DFT results

Al2RhTa (space group P4/mmm, tetragonal), (1 1 0) surface, 8.3 Å thick layer; r2SCAN; work function φ: 4.41 eV
V4GeSiN2 (space group P-6m2), (11-20) surface, 7.3 Å film; r²SCAN+D3(BJ)-ATM+SOC; work function φ: 4.16 eV
As3Ba (space group P2_1/c, monoclinic), (0 1 0) surface, 15.7 Å thick layer; HSE06; work function φ: 4.01 eV
C2MoN2Zr3 (space group Cm, monoclinic), (0 1 0) surface, 4.8 Å thick layer; r²SCAN+SOC; work function φ: 3.20 eV
Te3Zr, neutral zirconium vacancy defect (Vac_Zr) in a sheet, 32 atoms/cell; PBEsol (remark: doubtful); work function φ: 4.93 eV
CaGePtSi2 (space group I4mm, tetragonal), (1 0 0) surface, 10.7 Å thick layer; PBEsol; work function φ: 4.11 eV
CaHf2N4Sc (space group Imma, orthorhombic), (1 1 0) surface, 6.9 Å thick layer; r²SCAN+D3(BJ)-ATM; work function φ: 1.98 eV
FeNi2 (space group P-62m, hexagonal), (10-10) surface, 5.9 Å thick layer; HSE12 (remark: doubtful: the cells may be in different spin or electronic states, so their differences needn't come from the stated change); work function φ: 4.51 eV